## B4 Fe3 Pt1 (Pm), fixed Fe₃CoB₄ cell
PBEsol results
average distance from each atom to its closest neighbor: 1.930 angstrom
average distance from the Pt site to its 7 nearest neighbors: 2.184 angstrom

## S4 Se2 Ti2 Zr1 (P3m1), fixed ZrSn₂S₄Se₂ cell
PBE+D3(BJ) results
average distance from each atom to its closest neighbor: 2.539 angstrom
average distance from the Ti site to its 6 nearest neighbors: 2.521 angstrom

## Co12 Mo1 Nb3 (P4/mmm), (001) in-plane biaxial strain of +2%, no out-of-plane cell relaxation
PBE results
average distance from each atom to its closest neighbor: 2.566 angstrom
shortest Mo–neighbor distance in the first coordination shell: 2.550 angstrom
longest Mo–neighbour distance in the first coordination sphere: 2.573 angstrom

## Pt1 S1 Se1 (C2/m), uniaxial strain ∥ [001]: -1.5%, transverse dimensions constant
PBE+D3(BJ) results
average distance from each atom to its closest neighbor: 2.424 angstrom
shortest S–neighbor distance in the first coordination shell: 2.374 angstrom
longest S–neighbour distance in the first coordination sphere: 2.406 angstrom

## InS, sheet, on the lattice of InSe
PBE results
average distance from each atom to its closest neighbor: 2.592 angstrom
z_max − z_min of the atomic positions: 5.003 angstrom
average distance from the S site to its 3 nearest neighbors: 2.592 angstrom

## As1 Ga4 P1 Sb2 (P4̄2m), fixed In₄Sb₂AsP cell
PBE results
average distance from each atom to its closest neighbor: 2.699 angstrom
average distance from the Ga site to its 4 nearest neighbors: 2.754 angstrom

## In1 O3 Sc1 (R3c), (0001) in-plane biaxial strain of -4.5%, no out-of-plane cell relaxation
PBE results
average distance from each atom to its closest neighbor: 2.020 angstrom
shortest Sc–neighbor distance in the first coordination shell: 2.006 angstrom
longest Sc–neighbour distance in the first coordination sphere: 2.152 angstrom

## Al1 B1 N1 P1 (P6̄m2), uniaxial strain ∥ [112̄0]: +3%, transverse dimensions constant
PBE+D3(BJ) results
average distance from each atom to its closest neighbor: 1.841 angstrom
shortest B–neighbor distance in the first coordination shell: 1.838 angstrom
longest B–neighbour distance in the first coordination sphere: 1.857 angstrom

## As1 Au1 Br1 Sb1 (R3m), fixed AuSbAsI cell
PBEsol results
average distance from each atom to its closest neighbor: 2.784 angstrom
average distance from the Br site to its 13 nearest neighbors: 3.662 angstrom

## ordered SnS₀.₅Se₀.₅ (Amm2), fixed Pb₂SSe cell
rVV10 results
average distance from each atom to its closest neighbor: 2.684 angstrom
average distance from the Sn site to its 5 nearest neighbors: 3.003 angstrom

## Bi2 Na3 (C2/c), uniaxial strain ∥ [100]: +2.4%, transverse dimensions constant
PBEsol results
average distance from each atom to its closest neighbor: 3.197 angstrom
shortest Na–neighbor distance in the first coordination shell: 3.247 angstrom
longest Na–neighbour distance in the first coordination sphere: 4.047 angstrom

## As1 Li2 P1 S6 (Cm), (100) in-plane biaxial strain of +3%, no out-of-plane cell relaxation
r2SCAN results
average distance from each atom to its closest neighbor: 2.168 angstrom
shortest As–neighbor distance in the first coordination shell: 2.103 angstrom
longest As–neighbour distance in the first coordination sphere: 2.266 angstrom

## Ca2NH (P-3m1), on the lattice of Ca2NF
PBE results
average distance from each atom to its closest neighbor: 2.462 angstrom
average distance from the H site to its 6 nearest neighbors: 2.692 angstrom

## In2BAs3 (P3m1)
PBE results
average distance from each atom to its closest neighbor: 2.389 angstrom
unit-cell edge length a: 4.068 angstrom
unit cell dimension c: 10.17 angstrom
average distance from the In site to its 4 nearest neighbors: 2.607 angstrom

## Ga2 Sr1 Zn2 (Imm2)
PBE results
remark: doubtful
average distance from each atom to its closest neighbor: 2.740 angstrom

## ScGaAl2N4 (P3m1), -1.5% biaxial strain in the (0001) plane, other dimensions held
PBEsol results
average distance from each atom to its closest neighbor: 1.917 angstrom
shortest Sc–neighbor distance in the first coordination shell: 1.991 angstrom
longest Sc–neighbour distance in the first coordination sphere: 2.125 angstrom